When YZr8Al2Pb4N4 (space group No. 6) is calculated with GGA-PBEsol, the E_f is -0.99 eV/atom.

When Na11V4O16 (space group No. 6) is calculated with r2SCAN+U, the E_f is -2.21 eV/atom.

We ran rev-vdW-DF2 on TiSn27O42 (space group No. 146) and found that its E_f is -1.65 eV/atom.

We ran r²SCAN on VMo3O8 (space group No. 1) (NM calculation) and found that its E_f is -2.21 eV/atom.

When Bi2CuO4 (space group P-1) is calculated with r2SCAN+U+rVV10, the E_f is -1.18 eV/atom.

When NiAuZn (space group No. 99) is calculated with vdW-DF-cx, the E_f is -0.16 eV/atom.

We ran r2SCAN+rVV10 on Cs2Nb40Sb11Te4I2 (space group Imm2) and found that its E_f is -0.44 eV/atom.

We ran GGA-PBEsol on LiGeB6 (space group No. 64) and found that its E_f is -0.17 eV/atom.

When Tc5Ge3 (space group I4/mcm) is calculated with r²SCAN, the E_f is -0.03 eV/atom.

We ran r2SCAN+U on Co2Mn4O11 (space group No. 15) and found that its E_f is -1.61 eV/atom.

When MgSiO3 post-perovskite (space group No. 63) is calculated with r²SCAN, the E_f is -2.82 eV/atom. Experimentally, MgSiO3 (enstatite, Pbca) has a formation enthalpy of -1550 kJ/mol (298 K).

We ran r²SCAN on ordered Ta0.5Nb0.5B (space group No. 31) and found that its E_f is -0.86 eV/atom.

When Al32AsP31 (space group P-43m) is calculated with r²SCAN, the E_f is -0.74 eV/atom.

When orthorhombic Bi2S3 is calculated with r2SCAN+rVV10, the E_f is -0.45 eV/atom. In the lab, it shows a formation enthalpy of -143.1 kJ/mol, or -0.2966 eV/atom (orthorhombic, 298 K).

We ran r²SCAN on ordered AlAs0.4375P0.5625 (space group No. 10) and found that its E_f is -0.65 eV/atom.

When GaTi4O3 (space group No. 8) is calculated with r²SCAN, the E_f is -2.03 eV/atom.